Formula & Space group & Method & Calculated band gap [eV] \\
\hline
Co$_{2}$Cu$_{3}$AgAl$_{4}$ & #38 & DFT (r2SCAN) & 0.00 \\